Simulation summary

compound; symmetry; case; method; remark; result
Na2CaAu3As3; R-3c; -; DFT (r2SCAN); -; average volume per atom 23 Å³/atom
Rb4NaSnWO3F9; R3m; (11-20) surface; DFT (r2SCAN); -; γ_surf 0.4 J/m^2
Cd(OH)F (cadmium hydroxyfluoride); R3m; (11-20)-oriented surface; r2SCAN+rVV10; -; γ_surf 0.8 J/m^2
RaPo; Fm-3m; (100)-oriented surface; band alignment in G0W0 (on r2SCAN's bands); -; "G₀W₀ ionisation potential (IP) 5.35 eV; G0W0 electron affinity of the most stable surface 2.50 eV"
Hf4Au3AlN2; P-3m1; -; DFT (r2SCAN); -; bulk elastic modulus 162 GPa
V4Os; P4_2/m; -; DFT (r2SCAN); -; mean formation energy of a set of vacancies 3.14 eV
MgZr4; I4/m; -; DFT (r2SCAN); -; E_form 0.1 eV atom⁻¹
Ca2YNiGa3; Imm2; -; DFT (PBEsol); -; "shear modulus of elasticity 27 GPa; E 68 GPa"
Ba3Mg4Si4; Immm; (011) surface; DFT (r2SCAN); -; γ_surf 0.7 J/m^2
Ca5Sb4O15; P-3c1; -; hybrid DFT (HSE06); -; "computed minimum direct energy gap 3.18 eV; D_calc 5.20 g/cm³; energy relative to the most stable decomposition products 83 meV per atom"
GeSiH2Cl2; Pmmn; -; DFT (r2SCAN); -; average volume per atom 24 Å³/atom
CsTaO3 (cesium tantalate); Fd-3m; -; r2SCAN+rVV10; with most of the surface rearranged; "relative area of the most exposed facet family in the Wulff construction 100 %; Wulff shape flatness 1; elongation of the Wulff shape 1; ECS sphericity 0.97; 5 nm particle formation energy -2.761 eV atom⁻¹"